At the r²SCAN (VASP) level, the lithium interstitial (Li_i) at a (0001) double Shockley SF (DSSF) with (6,2) stacking in SiC (P63mc) (4H stacking, Zhdanov indices ordered towards the Si face, total charge +1 e) (remark: not checked against measurements; uncertain by about 0.01 eV from the potential step across the fault) shows a ΔE_seg (most stable site in or adjacent to the polar fault vs. the side where the guest is lower in energy, < 0 if bound) of 0.013 eV.

At the optB88-vdW//rev-vdW-DF2 level, the elementary step AlH(N(CH3)2)* → Al(N(CH3)2)* + H* over Mo(110) (remark: this method puts whole depositions too far uphill; a bond is so stretched that an adsorbate may be little more than its pieces) shows a ΔE_rxn (species adsorbed separately) of -0.23 eV.

According to HSE06 ΔSCF on r²SCAN+rVV10 geometries, a Cl atom (bonded to Ta, and to Ga of the surface) of intact adsorbed TaCl5 on bare amorphous InGaZnO4 (coverage 0.86 per nm²) (remark: not checked against measurements; one small patch, and a learned potential made the glass; partly dissociated, with a bond stretched by over 18%; a bond of the surface opens) has a Cl 2p3/2 XPS peak shift on the binding-energy scale (zero at Cl bonded to Ta in gas-phase TaCl5, with its heavy neighbor 2.32 Å away) of -0.06 eV.

According to r²SCAN+rVV10//rev-vdW-DF2, Al(Me-amd)Cl adsorbed on Al-terminated RuAl(100) (Me-amd: N,N'-dimethylacetamidinate) (remark: the same calculation in rev-vdW-DF2 missed its lab check) has an E_f [Al(s)/CH4(g)/NH3(g)/HCl(g)/H2(g) references] of 1.63 eV.

According to B2GP-PLYP-D3(BJ)//ωB97X-D3(BJ), the gas-phase dissociative ionization e⁻ + MeSH → CH3⁺ + SH + 2 e⁻ (parent molecule: methanethiol) (remark: not checked against measurements) has a thermochemical onset at 0 K of 12.80 eV.

At the ωB97M(2)//PBE0-D3(BJ) level, the gas-phase reaction Zn(NMe2)2 + H2O → Zn(NMe2)(OH) + HNMe2 (remark: not checked against measurements) shows a reaction enthalpy change, ΔH_rxn (298 K) of -24.7 kJ mol⁻¹.

According to rev-vdW-DF2//r²SCAN+rVV10, the reaction O-Hf(NEtMe)3* → O-HfH(NEtMe)2* + MeN=CHMe (β-hydride elimination; following O-H* + Hf(NEtMe)4 → O-Hf(NEtMe)3* + HNEtMe; the grafted Hf is bonded to one O and one OH of the surface) on silanol-terminated SiO2(101) in the α-cristobalite structure, αOH = 4.9 OH/nm² (single silanols only) (1.63 nm² surface cell) (remark: not checked against measurements; the saddle may be that of another motion) has a forward activation energy of 1.59 eV, a reverse barrier height with respect to the products in their adsorbed state of 0.44 eV and an overall energy barrier including desorption (largest rise from any state to a later one) of 2.09 eV.

At the transition-state theory with Eckart tunneling on r²SCAN-D4//ωB97X-D3(BJ) level, the gas-phase reaction Hf(CH3O)3Cp + cyclo[NHSiH2NHSiH2] → Hf(NHSiH2NHSiH2(cyclo[CHCHCHCHCH]))(CH3O)3 (second reactant: a molecular model of a silazane ring of two Si; surface modeled: silicon nitride) (remark: not checked against measurements; another of the model's groups binds in the highest saddle, which may lie too low; a structure keeps a stray imaginary mode) shows a log10 of the high-pressure-limit rate constant (cm³ molecule⁻¹ s⁻¹) at 100 °C of -24.0, a log10 of the high-pressure-limit rate constant (cm³ molecule⁻¹ s⁻¹) at 200 °C of -22.4, a log10 of the high-pressure-limit rate constant (cm³ molecule⁻¹ s⁻¹) at 300 °C of -21.3 and a log10 of the high-pressure-limit rate constant (cm³ molecule⁻¹ s⁻¹) at 400 °C of -20.5.

At the PBE0-D3(BJ)//ωB97X-D3(BJ) level, the gas-phase addition WOCl4 + H2 → WH(OH)Cl4 (remark: not checked against measurements) shows an activation enthalpy at 298 K relative to the separated reactants on the singlet surface of 183.9 kJ mol⁻¹.

At the PBE0-D3(BJ)//ωB97X-D3(BJ) level, the gas-phase bond fission of InH2(NiPr2) yielding InH(NiPr2) + H (remark: not checked against measurements) shows a bond cleavage energy at 0 K of 2.90 eV.

According to ωB97X-D3(BJ), gaseous CHBr3⁻ (doublet, anion of: tribromomethane) has a C partial atomic charge (Hirshfeld) of -0.15 e, a H partial atomic charge (Hirshfeld) of 0.04 e, a least positive Hirshfeld charge at a single Br center of -0.65 e, a most positive Hirshfeld charge on a single Br atom of -0.12 e, a Hirshfeld ρs(C) of 0.53 and a Hirshfeld ρs(H) of 0.02.

According to ωB97M-V without VV10//ωB97X-D3(BJ), gaseous MoCpCl(CO)2 (name: dicarbonylchloro(cyclopentadienyl)molybdenum) (remark: not checked against measurements; a ground state's spin is unsure) has an average static electronic dipole polarizability of 20.1 Å³.